{"compound": "the gas-phase protolysis VCl4 + HI → VCl3I + HCl", "method": "transition-state theory with Eckart tunneling on r2SCAN-D4//ωB97X-D3(BJ)", "remark": "the same calculation in ωB97M-V missed its lab check on rates", "log10 of the rate constant in cm³ molecule⁻¹ s⁻¹ (100 °C, high-pressure limit)": -20.4, "log10 of the rate constant in cm³ molecule⁻¹ s⁻¹ (200 °C, high-pressure limit)": -18.8, "log10 of the rate constant in cm³ molecule⁻¹ s⁻¹ (300 °C, high-pressure limit)": -17.7, "log10 of the rate constant in cm³ molecule⁻¹ s⁻¹ (400 °C, high-pressure limit)": -16.9}
{"compound": "2H-MoSe2", "space_group": "P63/mmc", "system": "Ba on Mo's site", "method": "r2SCAN+rVV10", "remark": "this charge state isn't settled", "distance from the Ba atom to its nearest neighbour, Se (charge -3) [Å]": 2.88, "displacement of the Ba atom from the lattice site (charge -3) [Å]": 0.04}
{"compound": "InSb (F-43m) with Zn on 6.25% of the In sites (9.0×10²⁰ cm⁻³)", "system": "periodic array of neutral dopants, at the undoped r2SCAN+rVV10 lattice, no spin-orbit coupling", "method": "r2SCAN", "remark": "not checked against measurements", "number of free holes per dopant": 1}
{"compound": "the aqueous cleavage of the Si-O bond of Si(OSiH3)(OH)F-OSiH3 (a cluster model of SiO2) by HF2⁻ with NH4⁺", "system": "3 further explicit waters, etchant at 1 mol/L, its parts already together, associative path", "method": "PBE0-D3(BJ)/SMD//B3LYP-D4", "remark": "this method missed its lab check", "Gibbs energy barrier at 25 °C (largest rise from the reactants or any minimum reached first) [kJ/mol]": 44.8, "log10 of the Eyring rate per bond in s⁻¹ (25 °C, 1 mol/L of preassociated etchant)": 4.9}
{"compound": "amorphous indium-zinc oxide (2:1 In:Zn)", "system": "In atom (bonded to 4 O at 2.06 to 2.15 Å), pristine structure from quench run 4", "method": "HSE06 on r2SCAN geometries", "remark": "such values missed their lab check, which had only other elements; a learned potential made the glass", "quadrupole coupling C_Q of ¹¹⁵In [MHz]": 204}
{"compound": "amorphous Ga-Zn oxide (Ga:Zn = 2:1)", "system": "O atom (bonded to 3 Ga at 1.79 to 2.08 Å), defect-free, quenched sample 4", "method": "HSE06 on r2SCAN geometries", "remark": "such values missed their lab check; a learned potential made the glass", "quadrupole coupling C_Q of ¹⁷O [MHz]": 4.84}
{"compound": "Ga₂O₃ with an amorphous structure", "system": "O atom (bonded to 4 Ga; 3.87 Å from the defect) at an O vacancy (charge +2; the missing O was bonded to 3 Ga; nearest metals Ga at 1.6 Å, Ga at 2.1 Å, Ga at 2.2 Å, Ga at 3.1 Å and Ga at 3.3 Å)", "method": "LAK on r2SCAN geometries", "remark": "such values missed their lab check; a learned potential made the glass; includes a lasting rearrangement of the glass", "quadrupole coupling C_Q of ¹⁷O [MHz]": 3.56}
{"compound": "GaN", "system": "In(Ga)-B(Ga) associate, charge +1, spin 1/2, about C1 symmetry, nucleus: Ga with 4 N at 1.93 to 1.95 Å, 1.93 Å from the atom with the most spin, the higher in isotropic coupling's size of 2 such", "method": "HSE06", "remark": "the isotropic part lacks core polarization", "isotropic ⁶⁹Ga hyperfine coupling a [MHz]": -98.8, "axial ⁶⁹Ga hyperfine coupling b (A∥ = a + 2b) [MHz]": -0.62}
{"compound": "bare Ir(111)", "system": "C atom (in C10H9Co2O4; bonded to O and Co, and to Ir of the surface; one of 2 alike) of reacted dicobalt hexacarbonyl tert-butylacetylene (split into C10H9Co2O4 (on Ir), 2 × CO (on Ir) and H (on Ir)), coverage 0.63 per nm²", "method": "RPBE ΔSCF on r2SCAN+rVV10 geometries", "remark": "not checked against measurements; other products may be lower", "core-level C 1s binding-energy shift (relative to C bonded to O and Co in gaseous CCTBA, a mean over 6 such atoms, after adding the adsorbate-free surface's work function) [eV]": -2.04}
{"compound": "gas-phase protolysis Co(tmeda)Cl2 + (CH3)3CNH2 → Co((CH3)3CNH)(tmeda)Cl + HCl", "system": "tmeda: tetramethylethylenediamine", "method": "PW6B95-D3(BJ)//ωB97X-D3(BJ)", "remark": "the same calculation in ωB97M-V missed its lab check on transition metals' reaction enthalpies", "reaction enthalpy at 298 K [kJ/mol]": 128.5}
{"compound": "amorphous InGaZnO4", "system": "reaction In-O + NH3 → In-NH2 + H-O of one molecule with one In-O bond, mean over 3 typical bonds", "method": "rev-vdW-DF2 on r2SCAN+rVV10 geometries", "remark": "barely checked against measurements; a learned potential made the glass; probably about 0.2 eV too low, to judge by coupled cluster on molecules; the search is unsure in glasses with a metal; at some sites the attacked bond doesn't fully break", "transition-state energy (relative to the free gas and the empty glass) [eV]": 2.34}
{"compound": "3C-SiC:Mg (F-43m, 1.56% of C sites, [Mg] = 7.6×10²⁰ cm⁻³)", "system": "periodically repeated neutral impurity with 3m point symmetry, at the pure host's r2SCAN lattice constants, SOC not included", "method": "LAK on r2SCAN geometries", "remark": "not checked against measurements; another form is close in energy, and other methods may prefer it; one dopant per cell can't show mixed charge states", "number of free carriers per dopant in the host's bands": 0.00}
{"compound": "m-HfO₂", "system": "Nb(Hf)-Ba(Hf) associate, charge 0, spin 1/2, about C1 symmetry, nucleus: Nb with 7 O at 1.82 to 2.28 Å, part of the defect, 4.68 Å from the atom with the most spin", "method": "HSE06", "remark": "transition-metal guests' couplings missed their lab check; this charge is never the stable one", "isotropic ⁹³Nb hyperfine coupling a [MHz]": -0.49, "axial ⁹³Nb hyperfine coupling b (A∥ = a + 2b) [MHz]": 0.20}
{"compound": "amorphous-phase CaMgSi₂O₆", "system": "reaction Si-O + NH3 → Si-NH2 + H-O of one molecule with one Si-O bond, lowest identified by screening such bonds", "method": "r2SCAN+rVV10", "remark": "barely checked against measurements; a learned potential made the glass; probably about 0.2 eV too low, to judge by coupled cluster on molecules; the search is unsure in glasses with a metal", "transition-state energy (relative to the free gas and the empty glass) [eV]": 1.05}
{"compound": "h-BN", "space_group": "P63/mmc", "system": "Al on B's site next to Be on B's site, at the measured lattice, charge 0, spin 1/2, about C1 symmetry, nucleus: N with 2 B at 1.42 Å and 1 Al at 1.77 Å, 2.7 Å from the atom with the most spin", "method": "r2SCAN on HSE06 geometries", "remark": "in a test radical the isotropic part was over 25% off the all-electron value", "isotropic ¹⁴N hyperfine coupling a [MHz]": 8.34, "axial ¹⁴N hyperfine coupling b (A∥ = a + 2b) [MHz]": 3.85}
{"compound": "cleavage of the Si–Ge bond by HF in water for the Si(GeH₃)(OH)₂-GeH₃ cluster model of SiGe", "system": "no further explicit waters, etchant at 1 mol/L, direct path with no adduct", "method": "ωB97M-V/SMD//B3LYP-D4", "remark": "this method missed its lab check; the change with temperature is unreliable; ωB97M-V's barriers for Ge and SiGe are far above those from measured etch rates", "Gibbs energy barrier at 80 °C (largest rise from the reactants or any minimum reached first) [kJ/mol]": 162.8, "log10 of the Eyring rate per bond in s⁻¹ (80 °C, 1 mol/L of etchant)": -11.2}